Computed values

Crystal & Symmetry & Case & Theory & Remark & Result & expt. \\
\hline
CaSnO$_3$ & Pnma, no. 62 & selenium at the oxygen position (next to 2 Ca and 2 Sn), substituted fraction x = 1/24 & PBE0-1/3 & - & calculated widest DOS gap near the Fermi level E$_F$ 4.478 eV; calculated gap between the highest occupied and lowest unoccupied levels 4.478 eV & undoped CaSnO3 (orthorhombic perovskite, Pnma): band gap 4.4 eV \\
Nb$_2$Ru$_6$B (111) surface & Fm-3m, no. 225 & film thickness 4.5 Å & HSE12 & - & calculated band-gap energy 0.00 eV & - \\
Ga$_2$Se$_2$Te & I4$_1$md, no. 109 & antimony at the tellurium position, substituted fraction x = 1/6 & r2SCAN & - & substitution energy E$_{sub}$ 1.25 eV & - \\
PtSi$_3$As$_2$ & P1, no. 1 & - & optB88-vdW & - & calculated widest DOS gap near the Fermi level E$_F$ 0.392 eV; calculated gap between the highest occupied and lowest unoccupied levels 0.392 eV & - \\
Ca$_4$Bi$_2$AsPO$_{12}$ & Cm, no. 8 & - & r2SCAN & - & effective mass of electrons 0.89 m_e & - \\
Zr$_3$Ta$_5$C$_8$ & Cm, no. 8 & neutral vacancy on the zirconium sublattice (site 3 of 3), 48-atom host supercell & r2SCAN & - & density of electronic states g(E) within roughly 0.4 eV on either side of the Fermi level 0.256 states/eV per atom & - \\
Zr$_5$Ru & P4/mmm, no. 123 & - & r2SCAN & - & cell volume per atom 21.2 Å3/atom & - \\
YPd$_4$Sb$_2$ (001) surface & P4$_2$/mnm, no. 136 & film thickness 4.3 Å & r2SCAN & - & density of electronic states g(E) within roughly 0.2 eV on either side of the Fermi level 0.689 states/eV per atom & - \\
CuBSSe (010) surface & Cc, no. 9 & film thickness 10.8 Å & HSE06 & - & average nearest-neighbour interatomic distance 2.045 Å; z$_{max}$ − z$_{min}$ of the slab's atomic positions 10.26 Å; shortest nearest-neighbor distance 1.868 Å & - \\
Cd$_3$SnSe$_4$ (100) surface & I-42m, no. 121 & film thickness 9.4 Å & HSE06 & - & average nearest-neighbour interatomic distance 2.576 Å; z$_{max}$ − z$_{min}$ of the slab's atomic positions 9.388 Å; shortest nearest-neighbor distance 2.454 Å & - \\
Sc$_6$IrTe$_2$ & P31m, no. 157 & lead at the iridium position, substituted fraction x = 1/6 & r2SCAN & - & a-axis length 7.752 Å; cell parameter along the c axis 3.869 Å; mean dopant-site bond length (CN = 9) 2.948 Å; relative variation of the volume per atom 1.108 % & - \\
Ge6STe5 & Pm & neutral Ge vacancy (site 3 of 6), 24-atom cell & r2SCAN & - & average outward relaxation of the first-neighbor shell around the defect 0.009 Å; maximum host-atom displacement 0.646 Å & - \\
Mn$_{23}$C$_6$ & Fm-3m, no. 225 & cobalt at the manganese position (3-fold site), substituted fraction x = 1/23 & r2SCAN & doubtful & substitution energy E$_{sub}$ -0.07 eV & - \\
G-phase Ti$_6$Ni$_7$Al$_{16}$ & - & cobalt at the nickel position (site 1 of 2), substituted fraction x = 1/7 & r²SCAN+rVV10 & - & density of electronic states g(E) within roughly 0.4 eV on either side of the Fermi level 0.381 states/eV per atom & - \\
CeIrSb (010) surface & Pnma, no. 62 & film thickness 9.1 Å & r2SCAN & doubtful: the gap is so narrow that the bands may be crossed or inverted & calculated E$_g$ (direct) 0.067 eV & - \\
C14 Laves phase TaCo$_2$ & - & molybdenum at the tantalum position, substituted fraction x = 1/12 & r²SCAN+rVV10 & - & substitution energy E$_{sub}$ 0.28 eV & - \\
LaAgCu (110) surface & C2/m, no. 12 & film thickness 7.7 Å & r2SCAN & - & γ$_{surf}$ 1.19 J/m2 & - \\
Ti$_2$GaC MAX phase (11-20) surface & - & film thickness 6.1 Å & PBEsol & - & density of electronic states g(E) within roughly 0.2 eV on either side of the Fermi level 0.749 states/eV per atom & - \\
CaLa$_2$Ni$_4$Ga$_2$ & C2/m, no. 12 & copper at the nickel position (4-fold site), substituted fraction x = 1/12 & r2SCAN & - & a-axis length 10.31 Å; b-axis lattice constant 4.195 Å; cell parameter along the c axis 8.179 Å; mean dopant-site bond length (CN = 4) 2.585 Å; relative variation of the volume per atom 0.604 % & - \\
θ-Al2O3 & C2/m & (001) surface, 10.9 Å film & revTPSS & doubtful: it includes the strain energy of another functional's geometry & γ$_{surf}$ 1.69 J/m2 & Al2O3 (phase not stated): mean surface energy 0.905 J/m² (face) \\
Sr$_2$Mg$_6$Sn$_3$ (10-10) surface & P-62m, no. 189 & film thickness 14.9 Å & PBEsol & - & work function Φ 3.43 eV & - \\
WMoS$_2$Se$_2$ & P3m1, no. 156 & antimony at the selenium position (next to 3 Mo), substituted fraction x = 1/8 & r²SCAN+D3(BJ) & - & substitution energy E$_{sub}$ 2.12 eV & - \\
Sr$_5$Mg & P-62m, no. 189 & - & BLYP & - & heat of formation -0.01 eV atom⁻¹ & - \\
Sc$_2$In$_3$Ga$_3$N$_8$ & P3m1, no. 156 & boron at the gallium position (site 1 of 3), substituted fraction x = 1/12 & r2SCAN & - & a-axis length 3.408 Å; cell parameter along the c axis 21.71 Å; relative variation of the volume per atom -0.348 % & - \\
Ba2Au3InGa4 & P-4m2 & neutral Ga-on-Au antisite (4-fold site), 30-atom cell & r2SCAN & - & average outward relaxation of the first-neighbor shell around the defect 0.000 Å; maximum host-atom displacement 0.040 Å & - \\
BeAg2SiSe4 & I-4 & Mn substituting for Ag (site 1 of 2), 6.25% Mn & PBEsol+DMFT & - & largest paramagnetic-state d-shell local moment at long times 3.895 μ_B; largest unscreened (instantaneous) d-shell local moment 3.936 μ_B & - \\
ScInAlN$_3$ & C2/c, no. 15 & - & M11 & - & calculated widest DOS gap near the Fermi level E$_F$ 8.213 eV; calculated gap between the highest occupied and lowest unoccupied levels 8.213 eV & - \\
marcasite-type RuN$_2$ (100) surface & - & film thickness 4.1 Å & PBEsol & - & average nearest-neighbour interatomic distance 1.426 Å; z$_{max}$ − z$_{min}$ of the slab's atomic positions 2.561 Å; shortest nearest-neighbor distance 1.223 Å & - \\
PtGaGe & F-43m, no. 216 & gold at the platinum position, substituted fraction x = 1/8 & r2SCAN & doubtful & substitution energy E$_{sub}$ 1.21 eV & - \\
Fe$_2$Co$_3$Pt$_4$ & C2/m, no. 12 & - & PBEsol & - & cell volume per atom 12.9 Å3/atom & - \\
La$_2$IrAg & R-3m, no. 166 & - & r²SCAN+SOC & - & calculated band-gap energy 0.00 eV & - \\
AuInTe2 & Pbcn & neutral Te-on-Au antisite, 32-atom cell & r²SCAN+D3(BJ) & - & average outward relaxation of the first-neighbor shell around the defect 0.252 Å; maximum host-atom displacement 0.447 Å & - \\